First-principles data

Pt3S2Se8Zr2 (space group P-3m1, no. 164) (+2.4% strain applied along the [11-20] axis) was studied in GFN1-xTB (tight binding) (remark: doubtful: it relaxed to a cell whose proportions differ from the given one's by over 8%), where its density of states within about 0.4 eV of the Fermi energy equals 0.608 states/eV per atom, its E(ε) − E(0) equals 1.183 meV/atom and its longitudinal stress in uniaxial tension (+) or compression (−) equals 1.598 GPa.